Computed values

ScI3, lutetium substituting for scandium in a sheet, 1 of 8 replaced
functional: N12-SX
computed largest gap near E_F: 3.295 eV
computed energy gap between occupied and unoccupied states: 3.295 eV

gamma-SrRh2As2(101), film thickness 15.2 Å
functional: r²SCAN
surface energy per unit area: 0.86 J/m^2